DFT results

[r²SCAN+rVV10] HgGaBSe4 (space group I-4): V/N = 22 A^3/atom
[HSE] La2GeMoO8 (space group I-4): theoretical minimum direct energy gap = 4.07 eV